Computed values

Q: What does r²SCAN give for V_As+F near the interface of Al2O3 and As-terminated In0.5Ga0.5As(001) (1.1 Å below the upper Al2O3/As-terminated In0.5Ga0.5As(001) interface (interface 1), in the In0.5Ga0.5As) (remark: one site in one model; not checked against measurements)?
A: The F binding energy (positive if bound) relative to interstitial F 8.6 Å into In0.5Ga0.5As, Fermi level at the In0.5Ga0.5As VBM is 2.60 eV, the binding energy of F (positive for bound) referenced to the F interstitial 8.6 Å deep in In0.5Ga0.5As, EF at midgap of In0.5Ga0.5As is 2.41 eV and the F binding energy, interstitial reference 8.6 Å into the In0.5Ga0.5As (positive = bound), n-type limit with EF at the In0.5Ga0.5As CBM is 2.22 eV.